First-principles data

According to PBE0, ordered AsSeI$_{0.5}$Br$_{0.5}$ (space group Pm) (remark: doubtful: it includes the strain energy of another functional's geometry) has a ΔE$_{mix}$ vs. P21/m AsSeBr and P21/m AsSeI of 0.797 meV/atom.